| Crystal | Symmetry | experimental value | Functional | Result |
|---|---|---|---|---|
| YPdSn | Pnma | - | DFT (r2SCAN) | theoretical band-gap energy 0.00 eV |
| Zr6NiSb2 | P-62m | - | DFT (r2SCAN) | net magnetic moment μ 0.00 μB per atom |
| AgBiOCl2 | P21/m, monoclinic | - | r²SCAN+rVV10 | net magnetic moment μ 0.00 μB per atom |
| In2TiBr6 | P4/mnc, tetragonal | - | r²SCAN+rVV10 | net magnetic moment μ 0.00 μB per atom |
| Hf3BN | R-3m, rhombohedral | - | DFT (r2SCAN) | cell volume per atom 14.5 Å3/atom |
| LiMgZr2 | R-3, rhombohedral | - | r²SCAN+rVV10 | E_form 0.17 eV/atom |
| CsCuTiSe3 | Cmcm, orthorhombic | - | r²SCAN+rVV10 | ρ 5.38 g/cc; energy above the convex hull of competing phases 32 meV atom⁻¹; E_coh 4.14 eV/atom; N(EF) 0.12 per eV per atom |
| Cu2SiS3 | Cmc21, orthorhombic | Cu2SiS3 (phase not stated): band gap = 2.56 eV | hybrid DFT (HSE06) | theoretical band-gap energy 2.50 eV |
| LiBeN | P21/c | - | r²SCAN+rVV10 | incompressibility 101 GPa |
| CaCo2 | Fd-3m | - | DFT (r2SCAN) | cell volume per atom 15.7 Å3/atom |
| YNi2As3 | I4/mmm, tetragonal | - | DFT (r2SCAN) | net magnetic moment μ 0.00 μB per atom |
| Zr3Ti2Ga3 | P63/mcm | - | DFT (PBE) | E_form -0.52 eV/atom |
| Na4Ta5W4H12 | I4/mmm, tetragonal | - | DFT (r2SCAN) | net magnetic moment μ 0.00 μB per atom |
| NaBeSb | P-6m2, hexagonal | - | DFT (r2SCAN) | theoretical band-gap energy 0.38 eV |
| LiGdAl2 | Fm-3m, cubic | - | DFT (r2SCAN) | E_form -0.22 eV/atom |
| RuSi2P4 | Cm, monoclinic | - | hybrid DFT (HSE06) | theoretical smallest valence-to-conduction band separation at the same k-point 2.03 eV |